{"compound": "AuCu4Ag", "space_group": "F-43m", "method": "HSE06", "density of electronic states g(E) within roughly 0.2 eV on either side of the Fermi level [states/eV per atom]": 0.251, "shear modulus (VRH average) [GPa]": 40.42, "E_VRH [GPa]": 108.9, "elastic constant C11 [GPa]": 156.4, "elastic constant C12 [GPa]": 99.34, "elastic constant C44 [GPa]": 51.01}
{"compound": "CrB-type NbB", "space_group": "Cmcm", "system": "+1.6% biaxial strain in the (001) plane, other dimensions held", "method": "r2SCAN", "density of electronic states g(E) within roughly 0.2 eV on either side of the Fermi level [states/eV per atom]": 0.238, "mean magnitude of the group velocity on the Fermi surface [10⁵ m/s]": 5.980, "E_strain [meV atom⁻¹]": 11.52, "mean in-plane stress (negative in compression) [GPa]": 9.691}
{"compound": "monoclinic iodyl fluoride", "space_group": "No. 9", "system": "+1% biaxial strain parallel to (010)", "method": "GW (G0W0 from r2SCAN)", "computed direct band gap [eV]": 4.041}
{"compound": "cubic ordered Mg0.75Cd0.25S", "space_group": "No. 215", "method": "r2SCAN+D4", "ε(0)": 7}